compound  space group  system  theory  remark  surface formation energy [J/m²]
CdHg2SSe2 (110) surface  Cmc21  -  r²SCAN+rVV10  -  0.3
sodium niobate (01-12) surface  R3c  -  r2SCAN meta-GGA  -  0.9
CoGe4Y2 (111) surface  Amm2  no spin  r2SCAN meta-GGA  -  1.2
Bi5Hg2In (001) surface  Cm  -  r²SCAN+rVV10  -  0.5
CuGa5Se8 (201) surface  C2  -  r²SCAN+rVV10  -  0.6
zinc orthotitanate (011) surface  Pnma  -  r2SCAN meta-GGA  -  0.8
La2Al7  C2/m  (11-2) surface  r2SCAN meta-GGA  -  0.9
Ag3Ge2P6Sn3 (321) surface  I-43m  -  r2SCAN meta-GGA  perhaps lowered by a distortion  0.8
Ag2CdGeSeTe3 (010) surface  Cm  -  r2SCAN meta-GGA  perhaps lowered by a distortion  0.4
TaWB  Fmmm  (311) surface  r2SCAN meta-GGA  -  3.3
Cu2HgS2SnTe2 (111) surface  P1  -  r²SCAN+rVV10  may be polar  0.5
BaP3Pt2 (001) surface  P21/c  -  r2SCAN meta-GGA  -  0.8
Cu7HgIn8Te16 (101) surface  I-4  -  r2SCAN meta-GGA  -  0.3
gamma-Fe2O6W (131) surface  -  -  r²SCAN+U+rVV10  -  1.2
milotaite (PdSbSe)  -  (100)-oriented surface  r2SCAN meta-GGA  -  0.5
Sn7SbO16  Immm  (100) surface  r2SCAN meta-GGA  -  1.0
NZn3Zr3 (111) surface  Fd-3m  -  DFT (PBEsol)  -  1.9
Se4TeZn5 (11-20) surface  R3m  -  r2SCAN meta-GGA  -  0.4
TiVB4  P6/mmm  (0001) surface  r2SCAN meta-GGA  -  3.9
Ag2In3K (21-30) surface  P6/mmm  -  r2SCAN meta-GGA  -  0.5
GaSrZn3 (100) surface  I-4m2  -  r2SCAN meta-GGA  -  0.9
CsS4Y (001) surface  P4/nbm  -  r²SCAN+rVV10  -  0.5
platinum monoboride (01-12) surface  R-3m  -  DFT (PBEsol)  -  1.7
dibarium nitride (01-18) surface  R-3m  -  r²SCAN+rVV10  perhaps lowered by a distortion  0.5